DFT results

crystal & space group & case & functional & average Poisson strain [%] \\
\hline
MnFe3PdNi3 & P4mm & -0.5% uniaxial strain along [110] & DFT-PBE & 0.185 \\